DFT results

Task: estimate the DFT-r2SCAN result for La₂Mg₅Ca(100) (I4/mmm, #139) (12.4 Å slab).
Answer: work function Φ 3.12 eV

Q: What does DFT-r2SCAN give for In₂Pd₄Ca(100) (P4₂/mnm, #136) (7.8 Å slab)?
A: The work function Φ is 3.84 eV.

Task: estimate the rev-vdW-DF2 result for Al₃IrRu₂Sc₃(101̄0) (P6̄2m, #189) (11.7 Å slab).
Answer: work function Φ 3.58 eV

Q: What does rVV10 give for a thin (0001)-oriented layer of Sn₃Ba (roughly 8 angstroms thick)?
A: The work function Φ is 3.69 eV.

Q: What does DFT-r2SCAN give for SnInTi₄C₂(112̄0) (P6̄m2, #187) (4.7 Å slab)?
A: The work function Φ is 3.68 eV.

Task: estimate the DFT-PBEsol result for a thin (110)-oriented layer of PtRuP (thickness ~8 Å, Au replacing the outermost Pt atoms).
Answer: work function Φ 4.79 eV

Task: estimate the rMS-RPBEl result for W₂VGeSi₅(110) (I4mm, #107) (9.0 Å slab).
Answer: work function Φ 4.16 eV

Q: What does DFT-PBEsol give for Ga₂Ni₂ScLa(112̄0) (P3̄m1, #164) (8.5 Å slab)?
A: The work function Φ is 3.78 eV.